Formula & System & Functional & Remark & Mean scandium–ligand distance [Å] & Smallest nearest-neighbor distance around Sc [Å] & Effective coordination number (ECN) of scandium & Δr$_{max}$(Sc) from the ideal site [Å] & Δr$_{max}$(O) from the ideal site [Å] \\
\hline
perovskite BaTiO$_{3}$:Bi,Sc (2 Bi_Ba + 2 Sc_Ti per 8 f.u.) & one special quasirandom structure, stress-free, monoclinic Cm & r²SCAN+rVV10 & not checked against measurements & 2.090 & 2.019 & 5.9 & 0.15 & 0.15 \\